Simulation summary

In5AlN4P2 in P3m1, Zn substituting for In (site 5 of 5), 20% Zn by DFT-r2SCAN => unit-cell parameter a 3.529 angstrom, unit-cell parameter c 18.56 angstrom, avg. dopant–NN distance (3 neighbors) 2.084 angstrom, change in cell volume per atom -5.496 %
cubic antiperovskite PdCu3N, S_N, 1 of 8 replaced by DFT-r2SCAN => unit-cell parameter a 3.892 angstrom, avg. dopant–NN distance (6 neighbors) 2.077 angstrom, change in cell volume per atom 3.853 %